According to r²SCAN ΔSCF on r²SCAN+rVV10 geometries, a surface Ru atom (bonded to H, 6 Al and 4 Ru; level with the adsorbate-free surface's top heavy atom) beside reacted SiMe3(NHSiMe3) (split into C5H16NSi2 (on Ru) and CH3 (on Ru)) on bare, unpassivated (110) RuAl (at a coverage of 1.00/nm²) (remark: its lab check passed, but had no case like this; other products may be lower) has a Ru 3d5/2 CLS relative to the substrate component of -0.15 eV, an initial-state contribution to the Ru 3d5/2 core-level shift relative to the substrate peak of -0.08 eV and a final-state component of the Ru 3d5/2 CLS (referenced to the substrate line) of -0.07 eV.